Calculated properties

| Crystal | Space group | Theory | Result |
|---|---|---|---|
| AmTe | Fm-3m | r2SCAN | density 9.06 g/cm3; energy relative to the most stable decomposition products -175 meV/atom; cohesion energy 4.00 eV/atom; D(E_F) 0.17 per eV per atom |
| trigonal HfTa2Co2CuInSn2 | P3m1 | r2SCAN, quasi-harmonic to first order | average linear CTE at room temperature (r2SCAN) 7.5 ×10⁻⁶ K⁻¹; r2SCAN average linear TEC in the range 300–1000 K 7.8 ×10⁻⁶ K⁻¹; mode-averaged Grüneisen parameter at room temperature calculated with the r²SCAN functional 1.59; constant-volume thermal pressure coefficient at room temperature from the r2SCAN functional 3.44 MPa/K |